compound	symmetry	case	method	remark	result
FePt6Cu	P4/mmm	-	PBEsol+DMFT	-	largest paramagnetic-state d-shell local moment at long times 2.924 μB; maximum instantaneous local moment of a d shell 3.070 μB
IrCu	P4/nmm	(100) surface, 10.8 Å film	HSE06	-	DOS near EF (about ±0.2 eV) 0.425 states/eV per atom
Mg3Au2In	P4/mmm	(101) surface, 9.5 Å film	r2SCAN	doubtful	DOS near EF (about ±0.2 eV) 0.310 states/eV per atom
VMn2Zn	P4/mmm, No. 123	(110) surface, 6.2 Å thick	PBEsol	doubtful	⟨dNN⟩ 2.461 angstrom; z_max − z_min of the slab's atomic positions 4.353 angstrom; closest atom–atom distance 2.418 angstrom